Relaxed structures from a DFT study of interstitial Be at the In core of the 30° Shockley partial in InP (F-43m)

They can include metastable forms and reference structures, such as a clean host or a free molecule. Learned potentials proposed many of the starting structures, and made any amorphous part.

The host after the guest has left (288 In and 288 P atoms), relaxed in r2SCAN:
576
Lattice="22.3452 -20.4671 0.9988 21.172 20.4671 -0.9253 0 0 16.707" pbc="T T T"
P 13.003 9.799 -0.411
In 29.914 10.627 -0.352
In 27.551 7.221 -0.259
P 27.514 9.776 -0.261
In 15.43 10.647 -0.288
P 15.458 13.212 -0.269
P 17.893 6.395 -0.233
P 25.145 6.375 -0.195
In 20.313 7.232 -0.196
P 20.282 9.788 -0.217
In 22.696 10.632 -0.21
P 22.696 13.19 -0.175
In 17.887 14.047 -0.186
In 25.102 14.038 -0.208
In 25.219 3.819 -0.132
P 17.957 16.607 -0.095
P 25.128 16.595 -0.128
In 20.381 17.476 -0.073
In 15.862 0.447 0.032
In 22.949 0.417 0.031
P 13.523 -0.477 0.135
In 27.987 -2.999 0.236
In 33.536 0.673 0.203
In 13.548 -3.033 0.287
P 32.969 -3.731 0.362
In 11.176 -6.57 0.476
In 32.947 -6.321 0.476
P 11.226 -4.052 0.487
P 8.739 -7.294 0.612
In 6.345 -3.003 0.728
In 35.421 -2.958 0.832
P 6.388 -0.439 0.858
In 4.053 0.474 0.973
P 42.929 -0.429 1.079
In 40.53 0.438 1.138
P 4.403 3.008 1.232
P 35.678 -0.41 1.324
In 6.856 3.839 1.295
P 6.919 6.395 1.413
In 35.933 3.873 1.487
P 35.961 6.421 1.541
P 9.972 -0.635 1.624
In 9.357 7.213 1.611
P 11.89 2.926 1.711
P 33.533 3.022 1.67
In 31.145 7.282 1.714
P 31.133 9.826 1.73
In 11.792 10.682 1.66
In 14.3 3.833 1.838
P 14.241 6.391 1.758
P 28.763 6.382 1.827
In 16.666 7.238 1.843
P 16.649 9.796 1.811
In 26.311 10.627 1.834
In 28.828 3.824 1.885
P 21.524 6.381 1.901
In 23.937 7.225 1.892
P 23.902 9.783 1.876
In 19.071 10.637 1.87
P 19.089 13.195 1.904
P 26.303 13.185 1.867
In 21.503 14.05 1.922
P 31.424 -0.385 1.969
P 19.187 2.981 1.952
P 26.432 2.97 1.965
In 21.601 3.825 1.973
P 21.563 16.609 2.01
In 23.974 17.473 1.986
P 24.18 -0.44 2.126
In 12.241 0.415 2.136
In 19.358 0.432 2.138
In 26.576 0.419 2.114
In 21.923 -16.615 2.23
P 16.954 -0.422 2.182
P 19.506 -17.473 2.272
P 21.998 -14.056 2.322
In 24.416 -13.205 2.33
In 21.992 -6.39 2.334
P 21.929 -3.834 2.261
In 17.103 -2.976 2.294
In 24.343 -2.992 2.274
In 17.196 -13.2 2.383
P 17.195 -10.644 2.415
P 24.445 -10.644 2.363
In 19.604 -9.795 2.367
In 26.867 -9.796 2.41
P 19.58 -7.237 2.351
P 26.865 -7.233 2.38
In 14.752 -6.403 2.44
P 14.709 -3.845 2.401
P 29.254 -3.812 2.356
In 31.677 -2.93 2.402
In 29.291 -6.379 2.457
In 9.96 -3.101 2.468
P 31.725 -10.678 2.557
In 12.378 -9.825 2.56
P 12.357 -7.273 2.601
P 34.159 -7.207 2.597
In 7.532 -6.439 2.706
In 36.597 -6.397 2.819
P 7.557 -3.885 2.766
In 7.817 0.434 2.792
P 36.654 -3.832 2.913
In 39.102 -3.008 3.004
P 2.971 -0.433 3.081
In 0.584 0.443 3.132
In 33.597 0.663 3.091
P 39.365 -0.455 3.228
In 37.013 0.446 3.431
P 8.132 2.934 3.368
P 37.093 3.008 3.571
In 10.589 3.731 3.738
P 10.582 6.316 3.722
In 34.789 7.253 3.663
In 32.374 3.936 3.846
P 32.366 6.467 3.785
In 12.998 7.223 3.829
P 13.001 9.797 3.769
In 29.925 10.655 3.828
P 17.884 6.383 3.944
In 27.558 7.23 3.922
P 27.524 9.788 3.912
In 15.428 10.643 3.893
P 15.453 13.205 3.919
P 15.524 2.976 3.964
P 30.029 2.971 3.979
In 17.951 3.825 4.021
P 25.152 6.38 3.979
In 20.304 7.23 3.981
P 20.282 9.788 3.961
In 22.697 10.639 3.966
P 22.71 13.2 4.002
In 17.879 14.043 3.996
In 25.12 14.057 3.967
P 25.185 16.619 4.049
P 22.826 2.974 4.068
In 25.231 3.824 4.052
P 17.948 16.599 4.092
In 20.366 17.467 4.11
P 20.599 -0.429 4.214
P 27.798 -0.447 4.212
In 15.659 0.431 4.229
In 22.999 0.424 4.214
In 30.188 0.413 4.154
P 23.123 -17.466 4.316
In 25.545 -16.606 4.326
In 20.723 -2.983 4.345
In 18.331 -16.611 4.387
P 25.626 -14.049 4.423
In 20.798 -13.2 4.42
In 23.229 -9.792 4.449
P 23.212 -7.233 4.429
In 18.378 -6.391 4.443
P 18.32 -3.836 4.375
P 25.577 -3.835 4.378
In 28.002 -2.996 4.431
P 13.22 -0.432 4.361
P 18.388 -14.051 4.464
In 28.051 -13.201 4.492
P 20.814 -10.64 4.453
P 28.091 -10.638 4.51
In 16.001 -9.801 4.518
P 15.975 -7.248 4.51
In 25.633 -6.393 4.459
In 13.474 -2.983 4.467
P 13.603 -10.668 4.613
In 30.518 -9.785 4.625
P 30.535 -7.21 4.567
P 32.989 -3.709 4.558
In 11.113 -6.359 4.661
In 32.956 -6.302 4.662
P 11.056 -3.766 4.678
P 8.732 -7.258 4.787
In 6.43 -2.996 4.896
In 35.46 -2.976 5.028
P 6.73 -0.435 4.986
In 4.282 0.433 5.124
P 42.904 -0.441 5.267
In 40.526 0.443 5.348
P 4.439 2.988 5.398
In 6.878 3.823 5.452
P 35.912 -0.482 5.553
P 6.93 6.385 5.575
In 35.994 3.896 5.73
P 35.983 6.448 5.748
In 9.361 7.215 5.779
In 11.79 10.69 5.836
In 33.673 0.657 5.896
P 11.839 2.892 5.918
P 14.227 6.367 5.939
In 31.151 7.268 5.901
P 31.133 9.819 5.898
P 33.574 3.181 5.958
In 14.272 3.802 6.027
P 28.764 6.381 6.001
In 16.655 7.225 6.021
P 16.645 9.786 5.99
P 23.899 9.782 6.05
In 19.067 10.634 6.048
In 26.307 10.625 6.006
P 26.296 13.18 6.046
P 19.188 2.982 6.121
P 26.44 2.97 6.142
In 21.6 3.828 6.139
In 28.842 3.82 6.089
P 21.523 6.382 6.072
In 23.935 7.227 6.063
P 19.089 13.193 6.083
In 21.504 14.049 6.097
In 23.978 17.482 6.148
P 21.568 16.608 6.183
P 16.966 -0.432 6.275
P 24.215 -0.428 6.314
P 31.423 -0.401 6.311
In 19.36 0.431 6.263
In 26.633 0.42 6.324
In 21.924 -16.608 6.416
P 21.937 -3.826 6.445
In 17.101 -2.984 6.448
P 19.515 -17.468 6.465
P 22.001 -14.05 6.502
In 24.415 -13.192 6.51
P 24.447 -10.634 6.54
In 19.614 -9.783 6.549
P 19.587 -7.227 6.535
In 22 -6.383 6.516
P 14.708 -3.854 6.526
P 29.266 -3.807 6.543
In 24.352 -2.982 6.455
In 17.211 -13.181 6.574
P 17.206 -10.627 6.604
In 26.869 -9.789 6.591
P 26.868 -7.228 6.558
In 14.757 -6.41 6.596
In 29.291 -6.369 6.64
In 31.706 -2.942 6.632
In 12.102 0.407 6.557
P 31.726 -10.677 6.731
In 12.374 -9.826 6.691
P 12.358 -7.276 6.686
P 34.155 -7.203 6.782
In 7.525 -6.448 6.895
In 9.925 -3.099 6.907
In 36.592 -6.394 7.01
P 7.526 -3.9 6.986
P 36.65 -3.846 7.125
In 39.091 -3.004 7.191
P 2.998 -0.422 7.181
In 7.678 0.451 7.22
In 0.599 0.441 7.274
P 39.4 -0.462 7.437
P 8.087 2.97 7.569
P 9.93 -0.625 7.733
In 37.028 0.387 7.721
P 37.126 2.98 7.789
In 34.76 7.303 7.845
In 10.558 3.751 7.933
P 10.572 6.329 7.899
P 13.002 9.797 7.941
P 32.357 6.475 7.976
In 12.994 7.225 8.004
In 29.911 10.637 7.996
P 15.554 2.981 8.137
P 17.892 6.395 8.121
In 27.549 7.226 8.092
P 20.283 9.787 8.139
P 27.512 9.782 8.085
In 15.43 10.641 8.073
In 22.697 10.632 8.144
P 15.461 13.201 8.098
In 25.103 14.038 8.145
P 22.807 2.972 8.237
P 30.044 2.994 8.167
In 17.968 3.843 8.193
In 25.213 3.822 8.215
In 32.426 3.926 8.151
P 25.142 6.378 8.15
In 20.313 7.232 8.157
P 22.697 13.189 8.18
In 17.884 14.051 8.176
P 25.129 16.594 8.228
P 17.955 16.607 8.276
In 20.378 17.472 8.289
P 20.538 -0.426 8.383
P 27.891 -0.406 8.408
In 15.859 0.448 8.383
In 22.944 0.418 8.363
P 23.135 -17.47 8.49
In 25.557 -16.61 8.489
In 20.705 -2.978 8.517
P 13.521 -0.476 8.486
In 30.344 0.45 8.509
In 18.326 -16.613 8.582
P 18.401 -14.052 8.646
P 25.63 -14.052 8.59
In 20.804 -13.196 8.601
P 20.822 -10.638 8.632
In 23.235 -9.787 8.629
P 23.222 -7.229 8.607
In 18.365 -6.382 8.62
In 25.641 -6.38 8.636
P 18.296 -3.825 8.552
P 25.59 -3.823 8.552
In 13.548 -3.032 8.639
In 28.012 -2.957 8.61
In 28.058 -13.214 8.66
P 28.091 -10.649 8.685
In 15.987 -9.784 8.697
P 15.957 -7.228 8.691
P 30.532 -7.218 8.743
P 13.576 -10.61 8.79
In 30.516 -9.789 8.801
In 11.176 -6.567 8.828
In 32.944 -6.282 8.844
P 11.226 -4.05 8.838
P 32.993 -3.716 8.762
P 8.738 -7.285 8.96
In 6.346 -3.004 9.082
In 35.443 -2.782 9.166
P 6.392 -0.44 9.217
In 4.058 0.473 9.338
P 42.958 -0.438 9.456
P 35.345 -0.258 9.461
In 40.559 0.418 9.543
P 4.405 3.008 9.59
In 6.857 3.838 9.65
In 35.8 3.876 9.843
P 6.92 6.394 9.767
P 35.965 6.434 9.896
P 9.974 -0.635 9.977
P 33.563 2.752 10.032
In 9.357 7.212 9.963
In 11.793 10.683 10.011
P 11.891 2.926 10.064
P 14.242 6.39 10.111
In 31.142 7.31 10.059
P 31.127 9.852 10.079
In 14.301 3.833 10.192
In 28.808 3.841 10.227
P 28.757 6.403 10.173
In 16.667 7.236 10.2
In 23.938 7.225 10.242
P 16.651 9.794 10.171
P 23.904 9.782 10.229
In 19.073 10.636 10.227
In 26.313 10.629 10.185
P 26.305 13.185 10.219
P 19.183 2.981 10.303
P 26.412 2.973 10.305
In 21.598 3.825 10.319
P 21.525 6.38 10.252
P 19.092 13.193 10.262
In 21.505 14.047 10.28
In 23.976 17.47 10.343
In 26.546 0.415 10.412
P 21.566 16.605 10.37
P 16.95 -0.421 10.532
P 24.153 -0.442 10.455
P 31.749 -0.234 10.523
In 12.243 0.415 10.489
In 19.353 0.432 10.482
P 19.536 -17.484 10.643
In 21.935 -16.615 10.595
P 21.926 -3.834 10.611
In 17.103 -2.975 10.646
In 24.34 -2.991 10.619
P 22.007 -14.056 10.68
In 17.189 -13.195 10.737
In 24.421 -13.203 10.686
P 24.448 -10.643 10.718
In 19.606 -9.79 10.72
P 19.582 -7.234 10.703
P 26.868 -7.232 10.734
In 21.993 -6.389 10.685
P 29.272 -3.803 10.709
In 31.66 -2.76 10.74
P 17.2 -10.637 10.769
In 26.868 -9.792 10.763
In 14.753 -6.399 10.793
In 29.291 -6.36 10.807
P 14.709 -3.841 10.754
In 9.962 -3.101 10.821
P 31.726 -10.68 10.909
In 12.374 -9.812 10.914
P 34.158 -7.213 10.946
P 12.357 -7.261 10.954
In 7.534 -6.438 11.059
P 7.559 -3.885 11.119
In 7.822 0.433 11.148
In 36.582 -6.363 11.16
P 36.631 -3.804 11.239
In 39.068 -2.972 11.352
P 2.975 -0.437 11.447
In 0.588 0.438 11.507
In 36.752 0.437 11.479
P 39.207 -0.413 11.55
P 8.134 2.934 11.722
P 37.075 2.985 11.873
In 32.38 3.905 11.927
In 34.754 7.256 11.99
In 10.591 3.731 12.092
P 10.583 6.316 12.075
P 32.34 6.458 12.116
P 13.003 9.795 12.119
In 13 7.222 12.182
In 15.426 10.655 12.245
In 29.924 10.663 12.182
In 30.069 0.399 12.264
P 15.526 2.976 12.318
P 30.006 2.984 12.298
P 17.887 6.381 12.3
P 25.15 6.382 12.33
In 20.308 7.226 12.336
In 27.554 7.24 12.265
P 20.286 9.784 12.316
P 27.523 9.797 12.267
In 22.701 10.635 12.321
P 15.446 13.221 12.26
In 17.874 14.054 12.342
In 25.125 14.053 12.323
P 22.813 2.973 12.418
In 17.954 3.823 12.377
In 25.216 3.824 12.389
P 22.715 13.196 12.357
P 17.938 16.613 12.429
P 25.19 16.616 12.404
P 27.695 -0.45 12.53
In 22.976 0.422 12.545
In 20.358 17.473 12.46
P 20.581 -0.434 12.56
In 15.664 0.431 12.584
P 23.13 -17.471 12.681
In 18.294 -16.626 12.721
In 25.549 -16.608 12.686
P 18.316 -3.838 12.727
P 25.56 -3.845 12.727
In 20.719 -2.987 12.695
In 27.98 -2.987 12.748
P 13.223 -0.43 12.715
P 18.382 -14.063 12.811
P 25.626 -14.052 12.779
In 20.788 -13.206 12.77
In 28.05 -13.205 12.846
P 20.809 -10.646 12.806
In 23.223 -9.798 12.801
P 23.204 -7.241 12.782
In 18.375 -6.393 12.795
In 25.624 -6.4 12.807
In 13.476 -2.982 12.821
P 28.087 -10.644 12.863
In 15.994 -9.802 12.867
P 15.972 -7.248 12.863
P 30.526 -7.222 12.915
P 32.961 -3.739 12.874
P 13.596 -10.663 12.965
In 30.514 -9.792 12.975
In 11.114 -6.356 13.017
In 32.944 -6.311 13.002
P 11.058 -3.763 13.033
P 8.732 -7.251 13.144
In 6.434 -2.999 13.251
In 35.397 -2.957 13.328
P 6.736 -0.438 13.342
In 4.29 0.43 13.482
P 42.838 -0.432 13.613
In 40.433 0.435 13.643
P 35.666 -0.409 13.685
P 4.444 2.985 13.757
In 6.882 3.822 13.808
P 6.931 6.384 13.93
In 35.928 3.871 13.975
In 33.421 0.66 14.106
P 33.487 3.183 14.109
P 35.96 6.427 14.072
In 9.362 7.214 14.132
In 31.146 7.27 14.213
In 11.793 10.683 14.187
P 11.841 2.892 14.272
P 14.229 6.368 14.293
P 16.645 9.79 14.339
P 31.131 9.821 14.252
P 31.189 -0.479 14.43
In 14.274 3.802 14.382
In 28.813 3.837 14.365
P 21.527 6.378 14.43
P 28.755 6.395 14.352
In 16.656 7.227 14.373
In 23.939 7.222 14.418
P 23.902 9.779 14.407
In 19.068 10.636 14.398
In 26.31 10.623 14.364
P 19.088 13.197 14.427
P 26.298 13.177 14.404
In 21.505 14.051 14.447
P 19.19 2.979 14.479
P 26.418 2.975 14.489
In 21.603 3.824 14.498
P 21.567 16.611 14.529
In 23.978 17.483 14.498
P 16.969 -0.432 14.632
In 19.365 0.429 14.623
In 26.544 0.423 14.619
P 24.153 -0.442 14.66
P 19.493 -17.48 14.802
In 21.906 -16.616 14.766
P 21.924 -3.837 14.799
In 17.101 -2.985 14.803
In 24.337 -2.994 14.8
P 21.99 -14.059 14.853
In 17.189 -13.196 14.907
In 24.405 -13.201 14.863
P 24.437 -10.644 14.893
In 19.604 -9.794 14.899
In 26.86 -9.803 14.942
P 19.578 -7.237 14.888
P 26.851 -7.245 14.909
In 14.756 -6.411 14.949
In 21.99 -6.393 14.867
P 14.709 -3.855 14.881
P 29.225 -3.836 14.877
In 31.65 -2.968 14.9
In 12.105 0.408 14.912
P 17.195 -10.64 14.953
In 12.372 -9.827 15.042
P 12.358 -7.277 15.043
In 29.274 -6.395 14.982
P 31.727 -10.679 15.082
P 34.158 -7.21 15.121
In 7.527 -6.451 15.254
In 36.587 -6.379 15.346
P 7.528 -3.903 15.343
In 9.927 -3.1 15.263
P 36.634 -3.81 15.435
In 39.087 -3.008 15.529
P 2.98 -0.42 15.526
In 0.575 0.44 15.604
In 7.683 0.451 15.573
P 39.298 -0.452 15.761
In 36.914 0.411 15.838
P 8.09 2.97 15.924
P 9.933 -0.626 16.087
P 37.062 2.974 16.072
In 34.773 7.286 16.172
In 10.56 3.752 16.288
In 32.344 3.957 16.269
P 10.574 6.331 16.254
P 32.354 6.487 16.315
In 12.995 7.226 16.358
P 15.556 2.981 16.492
P 30.002 2.995 16.477
In 17.97 3.842 16.549
In 30.102 0.439 16.555
P 22.813 2.97 16.601
P 27.743 -0.452 16.729
P 20.542 -0.428 16.748
P 23.127 -17.472 16.838
In 25.552 -16.612 16.84
In 18.3 -16.627 16.902
P 25.626 -14.054 16.943
In 20.786 -13.21 16.949
P 18.295 -3.829 16.907
P 25.567 -3.843 16.906
In 20.703 -2.981 16.874
P 18.376 -14.067 16.987
In 28.056 -13.218 17.013
P 20.809 -10.65 16.983
P 28.089 -10.652 17.038
In 15.985 -9.792 17.046
In 23.224 -9.8 16.981
P 15.954 -7.235 17.045
P 23.209 -7.242 16.96
In 18.362 -6.387 16.974
In 25.628 -6.399 16.987
P 13.575 -10.627 17.142
P 30.526 -7.223 17.092
In 30.515 -9.798 17.152
